DFT results

| Crystal | Space group | System | Theory | Remark | Result |
|---|---|---|---|---|---|
| indium monoantimonide (InSb) | - | thin film exposing the (110) face, about 8 Å thick, with N for the outermost Sb | DFT-r2SCAN | - | density of states within about 0.2 eV of the Fermi level 0.903 states/eV per atom |
| MgPt8 | I4/mmm | Ag substituting for Pt (next to 1 Mg and 11 Pt), 1 in 24 | DFT-HSE06 | doubtful: it includes the strain energy of another functional's geometry | substitution energy 0.55 eV |
| Be2GeSiP4 | I-4 | S substituting for P, 1 in 16 | DFT-HSE06 | - | computed widest gap near the Fermi level 1.328 eV; computed gap between filled and empty levels 0.000 eV |
| monoclinic ordered Cd0.8Hg0.2S0.8Se0.2 | Cm | neutral missing sulfur atom (site 1 of 4), 30-atom cell, from the pure elements | DFT-HSE06 | - | formation energy 3.03 eV |
| La5Se4S | I4/mmm | (100) surface, 6.3 Å film | DFT-HSE06 | doubtful | density of states within about 0.2 eV of the Fermi level 0.404 states/eV per atom |
| Pt2CuAl6 | Immm | neutral Pt-on-Cu antisite, 36-atom cell | DFT-r2SCAN | - | density of states within about 0.4 eV of the Fermi level 0.375 states/eV per atom |
| monoclinic Hf2Nb2CN3(110) slab | P2/m | 8.0 Å film | DFT-HSE06 | - | density of states within about 0.2 eV of the Fermi level 0.273 states/eV per atom |
| tetragonal ordered In0.5Ga0.25Al0.25As | P-4m2 | - | DFT-HSE06 | - | computed widest gap near the Fermi level 1.062 eV; computed gap between filled and empty levels 1.062 eV |
| orthorhombic Nb3GaC | Cmcm | titanium on the niobium site (14-fold site), 1 in 18 | DFT-PBEsol | - | density of states within about 0.4 eV of the Fermi level 0.463 states/eV per atom |
| hexagonal La3Pt2In3(10-10) slab | P-62m | 13.5 Å film | DFT-r2SCAN | - | surface energy 1.14 J/m² |
| orthorhombic CsAuTe | Pmma | neutral cesium on the gold site, 24-atom cell | evGW0@PBEsol | - | computed widest gap near the Fermi level 2.398 eV; computed gap between filled and empty levels 2.398 eV |
| orthorhombic ordered MgS0.2Se0.8 | Immm | - | vdW-DF | - | hole mass (harmonic mean over directions) 0.607 m_e |
| monoclinic Ta2NiGe(100) slab | P2_1/m | 9.6 Å film | DFT-r2SCAN | - | mean distance to the nearest neighbour 2.478 Å; distance between the film's outermost nuclei 7.136 Å; shortest distance between two atoms 2.393 Å |
| ScAu8Ga2 | P-1 | (100) surface, 9.9 Å film | v2-sregTM | - | work function 4.76 eV |
| hexagonal ordered HfSb0.25As0.5P0.25 | P-6m2 | bismuth on the antimony site, 1 in 4 | rVV10 | doubtful: it includes the strain energy of another functional's geometry | substitution energy 0.77 eV |
| monoclinic InGa2P3 | P2 | germanium on the phosphorus site (next to 3 Ga and 1 In), 1 in 12 | SOGGA | - | computed widest gap near the Fermi level 0.598 eV; computed gap between filled and empty levels 0.000 eV |
| VCo2NiSi5 | P3m1 | - | r2SCAN+rVV10 | - | formation energy -0.42 eV per atom |
| tetragonal Nb5Mo | P4/mmm | manganese on the niobium site (site 1 of 3), 1 in 20 | DFT-PBEsol | - | substitution energy 0.01 eV |
| monoclinic In2Al5P4Sb3 | Cm | neutral missing phosphorus atom (site 2 of 4), 70-atom cell, from the pure elements | r2SCAN+rVV10 | - | formation energy 3.72 eV |
| tetragonal LaAg2SnGe | I4mm | - | OFR2 | doubtful: it includes the strain energy of another functional's geometry | formation energy -0.48 eV per atom |
| tetragonal MnFe2Co3 | P4/mmm | - | MACE-MPA-0 (machine-learned potential) | - | shear modulus (Hill average) 101.6 GPa; Young's modulus (Hill average) 261.3 GPa; elastic constant C11 292.4 GPa; elastic constant C12 156.7 GPa; elastic constant C13 162.8 GPa; elastic constant C33 279.6 GPa |
| tetragonal Ca2IrPt3Si4 | P-4m2 | - | DFT-PBEsol | - | density of states within about 0.4 eV of the Fermi level 0.355 states/eV per atom |
| tetragonal CsK2OsO4(100) slab | I-4m2 | 12.8 Å film | MACE-MPA-0 (machine-learned potential) | - | surface energy 0.33 J/m² |
| orthorhombic ordered Cu2Zn0.5Cd0.5GeSe4 | Amm2 | - | PET-OMat-S (machine-learned potential) | - | volume 23.2 Å³ per atom |